HSE06 hybrid DFT run on pyrite-type N2Si, (110) surface, 7.9 Å thick film finished: surface energy γ = 4.84 J/m^2
r2SCAN meta-GGA run on rhombohedral In2NTi2 (R-3m, no. 166), (10-11) surface, 10.8 Å thick film finished: surface energy γ = 1.69 J/m^2
vdW-DF run on rhombohedral Cu4Pt3 (R3m, no. 160), (11-20) surface, 6.7 Å thick film (remark: doubtful: it includes the strain energy of another functional's geometry) finished: surface energy γ = 1.84 J/m^2
r2SCAN meta-GGA run on monoclinic Au2La3Si4 (C2/m, no. 12), (010) surface, 6.4 Å thick film finished: surface energy γ = 1.23 J/m^2
HSE12s run on hexagonal Mg6Sr2Zn3 (P-62m, no. 189), (10-10) surface, 22.1 Å thick film (remark: doubtful: it includes the strain energy of another functional's geometry) finished: surface energy γ = 0.64 J/m^2
HSE12 run on orthorhombic Mo2TaTi (Cmcm, no. 63), (001) surface, 4.5 Å thick film (remark: doubtful: it includes the strain energy of another functional's geometry) finished: surface energy γ = 2.77 J/m^2
r2SCAN meta-GGA run on hexagonal AsFeMn (P-62m, no. 189), (10-10) surface, 16.1 Å thick film finished: surface energy γ = 1.34 J/m^2
r²SCAN+D3(BJ) run on monoclinic Al2Ga3P5 (C2, no. 5), (100) surface, 8.6 Å thick film (remark: doubtful: it includes the strain energy of another functional's geometry) finished: surface energy γ = 1.61 J/m^2
r2SCAN meta-GGA run on Sc2HfPd3Ge3 (Amm2), (010) surface, 17.4 Å film finished: surface energy γ = 1.77 J/m^2
PBEsol+D3(BJ) run on rhombohedral Mg3N2 (trimagnesium dinitride) (R-3c, no. 167), (11-20) surface, 10.8 Å thick film (remark: doubtful: it includes the strain energy of another functional's geometry) finished: surface energy γ = 2.13 J/m^2
DFT (PBEsol) run on tetragonal Ba3LaO4 (I4/mmm, no. 139), (100) surface, 8.0 Å thick film finished: surface energy γ = 0.46 J/m^2
r2SCAN meta-GGA run on monoclinic Cu2O5Y2 (C2/m, no. 12), (010) surface, 5.8 Å thick film finished: surface energy γ = 1.30 J/m^2
r2SCAN meta-GGA run on NiCuAl (Cmcm), (010) surface, 11.7 Å film finished: surface energy γ = 2.12 J/m^2
MACE-MPA-0 (machine-learned potential) run on tetragonal HfO6Pb2Ru (I4/m, no. 87), (100) surface, 8.5 Å thick film finished: surface energy γ = 0.90 J/m^2
r2SCAN meta-GGA run on Ba4AsSe2 (Cmcm), (010) surface, 15.1 Å film finished: surface energy γ = 0.47 J/m^2
PET-OMat-S (machine-learned potential) run on PbSn2SSe2 (I4/mmm), (110) surface, 8.9 Å film finished: surface energy γ = 0.20 J/m^2